First-principles data

When the initial uptake of MoCl5 with no inhibitor on bare Mo(110) versus bare amorphous HfO2 (precursor at 10 Pa) is calculated with transition-state theory on rev-vdW-DF2//r2SCAN+rVV10 (no better than guessing on published processes) (remark: this method missed its lab check on sticking probabilities; first steps on ideal surfaces, not a film's selectivity; one patch of a glass that a learned potential made; this approach missed its lab check on selectivity; uptake on Mo(110) may be too high; uptake on bare HfO2 may be too high), the log10 of the uptake rate on Mo(110) over that on bare HfO2 (250 °C) is 0.0, the log10 of the uptake rate on Mo(110) over that on bare HfO2 (400 °C) is 0.0 and the log10 of the uptake rate on Mo(110) over that on bare HfO2 (550 °C) is 0.0.